First-principles data

When Ag on Zn's site next to a vacancy of Zn in wurtzite ZnO in P63mc (charge 0, spin 1/2, about Cs symmetry, nucleus: Ag with 4 O at 1.89 to 2.29 Å, part of the defect, 4.58 Å from the atom with the most spin) is calculated with r²SCAN on HSE06 geometries (remark: transition-metal guests' couplings missed their lab check), the a_iso(¹⁰⁷Ag) is 0.15 MHz and the ¹⁰⁷Ag dipolar hyperfine coupling T (A_∥ = a_iso + 2T) is -0.36 MHz.